Computed values

At the DFT (PBEsol) level, a random distribution of interstitial nitrogen in Al2 Cu1 (I4/mcm, tetragonal) (concentration of 2.9 per 100 host sites) shows a density of 4.48 g/cm³ and a volume change from the perfect crystal with as many sites (uncertain by 0.5 points or more) of 1.3 %.